Simulation summary

Formula; Case; Theory; Average effective coordination number of La; d_mean(La), bond length [Å]; Average effective coordination number of Zr; d_mean(Zr), bond length [Å]; Average effective coordination number of Nb; d_mean(Nb), bond length [Å]
antipolar orthorhombic (Pbca) ZrO2 with La on 6.25% of the cation sites and Nb on 6.25% of the cation sites; clamped to the polar phase's (001) plane at +2% biaxial strain, in its own lowest orientation, one quasi-random Zr28La2Nb2O64 cell; r²SCAN+rVV10; 6.9; 2.396; 6.7; 2.164; 6.5; 2.063